First-principles data

orthorhombic In3Ga2AlP6 [C222] by WC → average volume per atom 23 A^3/atom
trigonal Zr3SeTe5 [P3m1], biaxially strained by +1.6% in the (0001) plane by HSE06+D3(BJ) → average volume per atom 28 A^3/atom
tetragonal ZnGa2ZrN4 [I-4] by GGA-PBEsol → average volume per atom 12 A^3/atom
monoclinic ordered Ge0.25Si0.75 [C2/m] by r²SCAN+rVV10 → average volume per atom 21 A^3/atom